Calculated properties

amorphous SiO2 with 4.1 F per nm², ligand transfer F* + SnCl4 → Cl* + SnFCl3, which hands Cl to a top Si atom (originally bonded to 3 O and 1 F), 1.45 nm² cell by r2SCAN+rVV10 (remark: one patch of a glass that a learned potential made; the surface is metastable, as it has a lower form) => interatomic Cl-Si distance in the activated complex (bond made by the reaction) 2.21 angstrom, interatomic Sn-F distance in the activated complex (bond made by the reaction) 2.11 angstrom, Sn-Cl separation at the saddle point (bond broken in the reaction) 2.56 angstrom, F-Si separation at the saddle point (bond broken in the reaction) 1.91 angstrom, lower-bound estimate of the imaginary harmonic frequency at the transition state 13 cm-1
otherwise uncovered Si0.5Ge0.5(001)-2×1, commensurate with the silicon lattice at −2.0% strain, reaction SiHCl2* → SiHCl* + Cl* (decomposition of an adsorbed fragment; the group's Cl moves to a surface Si atom that is three or more bonds from its site, and its Si atom bonds to a surface Si atom that is two bonds from its site) at the two atoms of one dimer (Si-SiHCl2 and Si-H), 2.36 nm² surface cell by r2SCAN+rVV10 (remark: one random arrangement of the alloy) => R(Cl-Si) in the transition-state geometry, new bond 2.30 angstrom, transition-state interatomic distance of the Si–Si bond made in the reaction 3.09 angstrom, TS bond length of the Si–Cl bond that is cleaved 2.52 angstrom, lower-bound estimate of the transition structure's imaginary frequency 180 cm-1